First-principles data

Formula	Symmetry	Method	Remark	Electron effective mass [m0]
BaSrZrPdO6	F-43m	HSE06 hybrid DFT	doubtful	0.39
MgZn4Se4Te	Imm2	DFT (PBEsol)	-	0.10
ScAl4Sb4P	I-4	r2SCAN meta-GGA	doubtful	0.65
YScV2O8	I-4m2	DFT-LDA	-	1.04
SrCaNCl	R3m	r2SCAN meta-GGA	-	0.57
Cs2NaAlBr6	Fm-3m	r2SCAN meta-GGA	-	0.37
Mg3PCl3	Pm-3m	PBEsol+D3(BJ)+SOC	-	0.35
Cs3RbCu2P2	Pm	r2SCAN meta-GGA	-	0.41
AlAsO4	F-43m	SCAN	-	0.52
Rb2SrCd2S4	C2/m	DFT (PBEsol)	-	0.26
Cs2AuBr	P4/mmm	DFT-LDA	-	0.29
Ag2ZrF6	P-31m	r2SCAN meta-GGA	-	0.64
Ge3Si11	R3m	GFN1-xTB (tight binding)	-	0.36
Au2ZnGeTe2Se2	P1	DFT (PBEsol)	doubtful	0.27
Cu3ScAl2O6	C2/m	r2SCAN meta-GGA	-	0.70
Ca3Ta2O8	C2/m	TASK	-	1.02
Ag2Al2SeS3	C2	DFT-LDA	-	0.18
LiAgPb2Br6	R3	TASK	-	1.16
Mg2NaInSe4	Cm	r2SCAN meta-GGA	-	0.22
AgIO3	R3m	DFT-LDA	-	0.55
LaScCu2O2Te2	P4mm	HSE06 hybrid DFT	-	0.72
Li2AgSbS4	I-42m	r2SCAN meta-GGA	-	0.32
MgCd3Hg2S6	P3m1	HISS+SOC	-	0.18
YTlSTe	R3m	rMGGAC	-	1.01